Calculations on Fe1 Hf26 (space group No. 197) with r²SCAN yield a theoretical E_gap of 0.00 eV.
With r2SCAN+rVV10, we obtain for F1 O4 Sb4 (space group No. 8) (no spin) a theoretical E_gap of 1.75 eV.
Calculations on Hg2 Rh3 Sc2 (space group No. 123) with r²SCAN yield a ρ of 10.32 g/cm^3, an E_coh of 4.22 eV per atom and a D(E_F) of 0.321 per eV per atom.
With r²SCAN, we obtain for Fe1 N2 Ti1 (space group No. 62) a bulk modulus K of 200 GPa.
With r²SCAN, we obtain for MgGa2O4 (magnesium gallate) (space group No. 62) an average volume per atom of 9.5 A^3/atom.
With r²SCAN, we obtain for CmZnPO (space group No. 166) a ρ of 8.62 g/cm^3, a formation energy with respect to competing phases of -95 meV/atom and an E_coh of 4.83 eV per atom.
With HSE06 (on a learned potential's structures, which DFT didn't relax again where its forces were small, with any size correction from that potential's own relaxations, and in HSE06's lattice), we obtain for spinel iron orthogermanate (ion: H, by: interstitial, directions: 3) a HSE06-calculated migration energy E_m for 3D diffusion of H_i of 0.16 eV.
Calculations on La3 Ni4 Th1 (space group No. 156) with r²SCAN yield a ρ of 7.17 g/cm^3, a formation energy with respect to competing phases of 70 meV/atom, an E_coh of 4.78 eV per atom and a D(E_F) of 0.96 per eV per atom.
With r²SCAN, we obtain for Ni3Pd7 (space group C2/m) a ρ of 11.00 g/cm^3 and an E_coh of 4.25 eV per atom.
With HSE, we obtain for ordered K0.5Na0.5CaGd2AlTiO8 (space group No. 35) a theoretical E_gap of 3.83 eV.
With r²SCAN, we obtain for Ho5Pt4 (space group Pnma) (remark: 4f moments left out) a net magnetic moment μ of 0.00 μB per atom.
With r2SCAN+U+rVV10, we obtain for Cu1 O6 Se2 (space group No. 9) (remark: the magnetic order is undecided) a net magnetic moment μ of 0.11 μB per atom.
Calculations on Cs1 La1 Te2 (space group No. 63) with r2SCAN+rVV10 yield a net magnetic moment μ of 0.00 μB per atom.
Calculations on Ca3 Ga2 O12 Te2 (space group No. 122) with r²SCAN yield an average volume per atom of 12.6 A^3/atom.
With GGA-PBEsol, we obtain for the (110) surface of A15 Mo3Al a γ_surf of 3.16 J m⁻².
With r²SCAN, we obtain for Ga1 Ge1 Ni1 (space group No. 166) a net magnetic moment μ of 0.00 μB per atom.